First-principles data

According to r2SCAN+rVV10, KGeSiH (P3m1, No. 156) has a net spin moment of 0.00 μB/atom.
At the r²SCAN level, calcium actinium magnesium germanide (Ca2AcMg4Ge4) (Immm, No. 71) shows a net spin moment of 0.00 μB/atom.
At the r²SCAN level, PdF4 (I41md) shows a net spin moment of 0.00 μB/atom.
At the r2SCAN+rVV10 level, Rb2Zn3O4 (Iba2) shows a net spin moment of 0.00 μB/atom.
At the r²SCAN level, samarium silver sulfide (Sm5AgS8) (I-4, No. 82) (remark: 4f moments left out) shows a net spin moment of 0.00 μB/atom.
At the r²SCAN level, intermetallic La7Ni9 (Pm-3m, No. 221) shows a net spin moment of 0.00 μB/atom.
At the r²SCAN level, perovskite RhNdO3 (Pnma, No. 62) (remark: 4f moments left out) shows a net spin moment of 0.00 μB/atom.
According to r²SCAN, intermetallic Pt3In4 (C2/m, No. 12) has a net spin moment of 0.00 μB/atom.
According to r2SCAN+rVV10, TlYO2(NO3)2 (P2/c) has a net spin moment of 0.00 μB/atom.
At the r²SCAN level, Th2N2ICl (P4mm, No. 99) shows a net spin moment of 0.00 μB/atom.
According to r2SCAN+rVV10, titanyl chloride (Imm2, No. 44) has a net spin moment of 0.00 μB/atom.
According to r2SCAN+rVV10, Ta2NbPb (P4/nmm) has a net spin moment of 0.00 μB/atom.
At the r²SCAN level, intermetallic Th3RhIr2Sn3 (P-6, No. 174) shows a net spin moment of 0.00 μB/atom.
According to GGA-PBE, CrB-type GaLu has a net spin moment of 0.00 μB/atom.
At the r2SCAN+rVV10 level, YInF6 (R-3) shows a net spin moment of 0.00 μB/atom.
At the r2SCAN+rVV10 level, HgZnGeS4 (I-4) shows a net spin moment of 0.00 μB/atom.
According to r²SCAN, rhombohedral ZnPrPO (remark: 4f moments left out) has a net spin moment of 0.00 μB/atom.
At the r²SCAN level, yttrium magnesium niobium boride (Y2Mg2Nb3B12) (P-6m2, No. 187) shows a net spin moment of 0.00 μB/atom.
According to r²SCAN, rubidium titanium oxide (Rb4TiO4) (P-421c, No. 114) has a net spin moment of 0.00 μB/atom.
According to r²SCAN, intermetallic YZr2Ta3W4 (P4/mmm, No. 123) has a net spin moment of 0.00 μB/atom.
According to r²SCAN, calcium gallium aluminum oxide (CaGaAlO4) (P21/m, No. 11) has a net spin moment of 0.00 μB/atom.
According to r²SCAN, Ba3AlSnF5 (P63mc) has a net spin moment of 0.00 μB/atom.
According to r2SCAN+rVV10, barium copper telluride (BaCu2Te2) (Pnma, No. 62) has a net spin moment of 0.00 μB/atom.
At the GGA-PBE level, intermetallic BaSrPt (F-43m, No. 216) shows a net spin moment of 0.00 μB/atom.